Computed values

Task: estimate the GGA-PBEsol result for Ca2BN2F (space group Pnma).
Answer: formation energy from the elements -1.92 eV per atom

Task: estimate the MACE-MPA-0+D3(BJ) (machine-learned potential) result for SnSrS3 (space group R-3, rhombohedral) (remark: without LO-TO splitting).
Answer: ω_max(Γ) 323 cm-1

Q: What does r2SCAN+D4 give for Se incorporated on the O sublattice in spinel Mg2SiO4 (site fraction 1/16)?
A: The calculated largest spacing between adjacent energy levels near the Fermi level is 2.971 eV and the calculated energy gap between occupied and unoccupied states is 2.971 eV.
In the lab, undoped Mg2SiO4 (forsterite, Pnma) shows a band gap of 8.7 eV (300 K, normal-incidence specular reflectance).

Task: estimate the DFT-LDA result for the AgRuSrP(100) surface (space group P4/nmm, tetragonal) (6.0 Å thick layer).
Answer: vacuum work function 3.99 eV

Task: estimate the r2SCAN+SOC result for a neutral Se-on-As antisite in TlAsSe3 (space group P2_1, monoclinic) (40-site supercell, all Δμ = 0 relative to the elemental phases) (remark: doubtful: it includes the strain energy of another functional's geometry).
Answer: formation energy 1.13 eV

Task: estimate the HSE03 result for the Pb2SrCs2Se4(010) surface (space group C2/m, monoclinic) (8.6 Å thick layer).
Answer: calculated energy band gap 2.33 eV

Q: What does r²SCAN give for the CoRuTa(10-10) surface (space group P6_3/mmc, hexagonal) (3.6 Å thick layer)?
A: The surface formation energy is 2.85 J m-2.

Task: estimate the DFT-LDA result for a neutral H interstitial defect in Zn2CdRb2O4 (space group C2/m, monoclinic) (36-atom supercell).
Answer: calculated largest spacing between adjacent energy levels near the Fermi level 1.086 eV and calculated energy gap between occupied and unoccupied states 0.000 eV

Task: estimate the HSE result for Br incorporated on the I sublattice (5-fold site) in CaCsI3 (space group Cmcm, orthorhombic) (site fraction 1/18).
Answer: ΔE_sub -0.49 eV

Q: What does HSE give for CoRhRu (space group I4mm, tetragonal) (remark: doubtful)?
A: The magnetic moment per atom is 1.15 μB/atom.

Task: estimate the HSEsol result for Co8Mn3AlGa4 (space group Pm-3m).
Answer: mean density of states in a window of roughly ±0.4 eV centred on EF 0.506 states/eV per atom, spin polarization around the Fermi energy -50.41 % and largest atomic spin magnetic moment 3.620 μ_B

Task: estimate the GGA-PBEsol result for the PtRu3GeSi3(110) surface (space group P4mm, tetragonal) (10.6 Å thick layer).
Answer: surface formation energy 1.12 J m-2

Task: estimate the r²SCAN result for ordered In0.5Ga1.5NAs (space group Cmm2, orthorhombic).
Answer: mean density of states in a window of roughly ±0.4 eV centred on EF 0.107 states/eV per atom

Q: What does MACE-MPA-0 (machine-learned potential) give for ordered In0.8Al0.2P0.6Sb0.2As0.2 (space group Cm, monoclinic)?
A: The Hill shear modulus is 26.07 GPa, the isotropic Young's modulus in the Voigt–Reuss–Hill (VRH) scheme is 68.57 GPa, the ω_max(Γ) of the simulation cell is 351.5 cm-1, the In4AlP3As2–In4AlP3Sb2 mixing energy (Imm2 endmembers as reference) is 2.477 meV per atom, the ν_VRH is 0.315 and the Vickers hardness (empirical model) is 3.936 GPa.

Task: estimate the r2SCAN+rVV10 result for Al incorporated on the Sn sublattice in SnFeLaSrO6 (space group Pc, monoclinic) (site fraction 1/4) (remark: not the ground state).
Answer: total magnetic moment per cell 19 μ_B and largest atomic spin magnetic moment 3.936 μ_B

Task: estimate the r²SCAN result for a neutral C vacancy (site 7 of 7) in Nb3TaHf3C7 (space group Cm, monoclinic) (42-atom supercell).
Answer: mean outward relaxation of the nearest neighbours around the defect 0.133 angstrom and maximum host-atom displacement Δr_max 0.146 angstrom